Within r2SCAN+D3(BJ), CO2 (space group #60) (at 1 GPa) is found to have a theoretical smallest direct gap of 7.380 eV.
Within PET-OMat-S (machine-learned potential), FeGa2 (space group #70) (remark: without LO-TO splitting) is found to have a highest zone-center phonon frequency of 282 cm⁻¹.